Simulation summary

1. monoclinic ordered BaCuCrTe2.5S0.5 in No. 6: HSE06 hybrid DFT (remark: doubtful) theoretical electronic band gap 0.35 eV
2. cubic RuSn(110) surface in No. 221, 18.1 Å film: DFT (PBEsol) (remark: doubtful) workfunction 4.71 eV
3. VNiGe in P21/m, (001) surface, 20.1 Å film: TM workfunction 4.29 eV
4. monoclinic Pb3Zr2TiO9 in No. 8, Bi_Pb center (7-fold site), 1 in 9: SCAN+rVV10 (remark: doubtful: the moment doesn't fit the electron count, so bands are partly filled on this k-mesh) theoretical widest DOS gap near the Fermi level EF 2.765 eV, theoretical HOMO-LUMO energy gap ΔEHL 0.000 eV
5. trigonal Sn3Ge7Si2 in No. 156, Al_Sn center (next to 1 Ge and 3 Sn), 1 in 9: r2SCAN meta-GGA (remark: doubtful) near-Fermi-level density of states (DOS, window half-width ≈ 0.4 eV) 0.084 states/eV per atom
6. MgCdS2 in Pmc21, neutral Mg-on-Cd antisite, 32-atom cell, from the pure elements: PET-OMAD-S (machine-learned potential) defect formation energy -1.58 eV
7. tetragonal AuCu2SiS4 in No. 121: DFT (PBEsol) volume 18.1 Å^3/atom
8. delta-AuSn: WC near-Fermi-level density of states (DOS, window half-width ≈ 0.4 eV) 0.344 states/eV per atom
9. tetragonal Mo3B2 in No. 127, Pt_Mo center (12-fold site), 1 in 18: PBEsol+SOC near-Fermi-level density of states (DOS, window half-width ≈ 0.4 eV) 0.509 states/eV per atom
10. rhombohedral Bi3SbSeTe5 in No. 160, As_Se center, 1 in 4: r²SCAN+D3(BJ) substitution energy 1.25 eV
11. monoclinic Ni3Si4(001) surface in No. 12, 9.0 Å film: DFT (PBEsol) near-Fermi-level density of states (DOS, window half-width ≈ 0.2 eV) 0.287 states/eV per atom
12. Y2NiZn in Fm-3m: MS1 near-Fermi-level density of states (DOS, window half-width ≈ 0.2 eV) 0.575 states/eV per atom, average electron speed at the Fermi level 4.326 10⁵ m/s
13. orthorhombic TiNbMo6 in No. 38, neutral Ti_Mo center (site 1 of 4), 32-atom cell: r2SCAN meta-GGA near-Fermi-level density of states (DOS, window half-width ≈ 0.4 eV) 0.705 states/eV per atom
14. In6Al2P5Sb3 in Pm, neutral In vacancy (site 6 of 6), 32-atom cell: HSE06 hybrid DFT (remark: doubtful: the moment doesn't fit the electron count, so bands are partly filled on this k-mesh) theoretical HOMO-LUMO energy gap ΔEHL 0.000 eV, total spin moment per cell 1.75 μ_B, largest local magnetic moment (spin contribution) 0.296 μ_B
15. TaW2Mo8 in C2/m, (001) surface, 17.8 Å film: optPBE-vdW (remark: doubtful: it includes the strain energy of another functional's geometry) surface energy γ 3.31 J m-2
16. monoclinic Ta3NbV(010) surface in No. 12, 9.1 Å film: rev-vdW-DF2 near-Fermi-level density of states (DOS, window half-width ≈ 0.2 eV) 1.455 states/eV per atom
17. orthorhombic dipotassium peroxide (KO) in No. 64, (110) surface plane, 4.8 Å film: HISS CBM depth below vacuum 0.62 eV
18. Ba6Ni2SiO7 in P1, middle pair: HSE06 hybrid DFT (remark: doubtful: the reference from which the result counts may be unsound) energy of the pair relative to the two isolated defects -2.684 eV
19. rhombohedral HfZr3O in No. 166, Cl_O center, 1 in 7: HSE06 hybrid DFT near-Fermi-level density of states (DOS, window half-width ≈ 0.4 eV) 0.540 states/eV per atom
20. PdPtNi2GeTi in P4mm: DFT-LDA (remark: doubtful: the average over energy may be far from the value at the Fermi level itself, and can even change the other way) near-Fermi-level density of states (DOS, window half-width ≈ 0.4 eV) 0.490 states/eV per atom
21. monoclinic IrPt4Pd3 in No. 12: r2SCAN meta-GGA near-Fermi-level density of states (DOS, window half-width ≈ 0.4 eV) 1.389 states/eV per atom
22. cubic TaRhNi4 in No. 216, neutral V_Rh center, 24-atom cell: MVS near-Fermi-level density of states (DOS, window half-width ≈ 0.4 eV) 1.080 states/eV per atom
23. hexagonal MnFeAs(10-10) surface in No. 189, 5.4 Å film: r2SCAN meta-GGA near-Fermi-level density of states (DOS, window half-width ≈ 0.2 eV) 0.576 states/eV per atom, spin polarization around the Fermi energy -20.75 %, largest local magnetic moment (spin contribution) 3.712 μ_B
24. KMnSbI6 in P312: HSE06 hybrid DFT largest local magnetic moment (spin contribution) 4.706 μ_B
25. Co6PdNi in P3m1, (11-20) surface, 3.8 Å film: HSEsol (remark: doubtful: the run may have ended in a false, metastable or unconverged electronic or spin state) near-Fermi-level density of states (DOS, window half-width ≈ 0.2 eV) 0.168 states/eV per atom, spin polarization around the Fermi energy 32.76 %, largest local magnetic moment (spin contribution) 2.344 μ_B
26. tetragonal MgCo2B2(100) surface in No. 139, 3.4 Å film: SCAN+rVV10 near-Fermi-level density of states (DOS, window half-width ≈ 0.2 eV) 0.659 states/eV per atom
27. tetragonal Co2ZrSi2 in No. 139, Cd_Zr center, 1 in 5: DFT-LDA (remark: doubtful: it includes the strain energy of another functional's geometry) substitution energy 3.69 eV
28. Ba2Ga3Si in Fmmm, Cu substituting for Si, 1 in 4: optB88-vdW near-Fermi-level density of states (DOS, window half-width ≈ 0.4 eV) 0.566 states/eV per atom
29. rhombohedral La3Ag2Al7 in No. 166, neutral Al_Ag center, 48-atom cell, from the pure elements: r²SCAN+D4 defect formation energy 0.27 eV
30. HfTiNi2Si2 in R3m, (11-20) surface, 9.9 Å film: HSE06 hybrid DFT theoretical minimum direct band gap 0.210 eV
31. rhombohedral Cd6HgS3Te4 in No. 160: SG4 theoretical HOMO-LUMO energy gap ΔEHL 0.000 eV
32. tetragonal Sc12ZrIn3 in No. 123, Ga_In center (site 2 of 2), 1 in 6: PET-MAD-S 1.6 (machine-learned potential) substitution energy 0.05 eV